Calculated properties

r²SCAN ΔSCF on r²SCAN+rVV10 geometries gives a C atom (bonded to H, C and 2 Co) of intact adsorbed dicobalt hexacarbonyl tert-butylacetylene on fluorinated monoclinic HfO₂(1̄11) with a surface F density of 18.3 × 10¹⁴ cm⁻² (adsorbate coverage of 0.76 per nm²) (remark: not checked against measurements; the surface is metastable, as it has a lower form; a bond of the surface opens) an initial-state part of the C 1s shift (relative to C bonded to H, C and 2 Co in gaseous CCTBA) of 0.86 eV.

ωB97M-V/SMD//B3LYP-D4 with no outer waters gives [Bi(C₅H₇O₂)(OH)(H₂O)₂]+ in water (roughly square pyramidal, singlet, ligand bound by 2 carbonyl O; ligand, in any protonation state: acetylacetonate) a q_IAO(Bi) of 1.78 e, an intrinsic atomic orbital charge on the acetylacetonate ligand of -0.46 e, a hydroxo ligand charge q(OH) from IAO population analysis of -0.55 e, a mean q_IAO per H₂O ligand of 0.12 e and an IAO charge on the most positive H of 0.430 e.

a mean-field microkinetic model on rev-vdW-DF2 (worse than guessing on published processes) predicts that thermal ALD TiSi₂ (substrate: C49-TiSi₂(021) with a < c < b, termination: Si, pulse order: Ti(CH₃)Cl₃, Si₃H₈) (doses: 10 Pa for 2 s then 100 Pa for 10 s, with 5 s purges) (remark: this model missed its lab check; the model has no sink for the precursor's carbon, so any that stays limits growth; no growth of TiSi2, with solid C favoured; that may be false, as this functional puts deposition too far uphill) has a net Si growth per cycle at 400 °C of 0.00 atoms/nm² and a net Ti growth per cycle at 400 °C of 0.00 atoms/nm².

r²SCAN+rVV10//rev-vdW-DF2 predicts that H atom transfer from adsorbed SiH₃I to the Si-terminated Mo₅Si₃(110) surface, leaving SiH₂I* (remark: the same calculation in rev-vdW-DF2 missed its lab check; it probably has a faster way to split; no saddle, as the path falls straight to the products) has an activation energy along the proposed path, from the adsorbed reactant of 0.20 eV and a highest energy on the proposed pathway, relative to the vapor-phase reactant of -1.34 eV.

r²SCAN+rVV10//rev-vdW-DF2 predicts that Al(CH3CH(CH2)CH3)(iPr-amd) adsorbed on Al-terminated Ni2Al3(10-11) (iPr-amd: N,N'-diisopropylacetamidinate) (remark: the same calculation in rev-vdW-DF2 missed its lab check) has a formation energy relative to Al(s), CH₄(g), NH₃(g) and H₂(g) of 7.16 eV.

r²SCAN+rVV10 with HSE06 band edges gives Bi replacing Te in alpha-As₂Te₃ (space group C2/m, #12) (Wyckoff position 4i, 3-fold coordinated by As at 2.80 Å on average, chemical potentials chosen to minimize the formation energy, μ_Bi = -0.66 eV and μ_Te = -0.01 eV referenced to the elements) (remark: the defect may not keep this charge in a larger cell; not checked against measurements) a formation energy in the +2 charge state with the Fermi level at the valence band maximum of 1.24 eV.

RPBE on rescaled r²SCAN geometries predicts that an unsupported 0.52-nm-thick nanosheet with (0001) faces, made of Al₃Pd₂ (space group P3̄m1, #164) (5-atomic-layer slab, Al-terminated on both sides, unrelaxed spacing of 1.02 Å to the subsurface Pd layer) (remark: this method missed its lab check on elements' work functions) has a work function Φ of 4.28 eV.

r²SCAN gives an O atom (bonded to 2 In and 1 Ga at 1.98 to 2.14 Å) in amorphous indium gallium zinc oxide with an atomic ratio of In:Ga:Zn = 3:1:1 (sample 5, generated by quenching, no defect introduced) (remark: such values missed their lab check; a learned potential made the glass) a ¹⁷O quadrupolar coupling constant C_Q of 5.55 MHz and a η (EFG) of 0.57.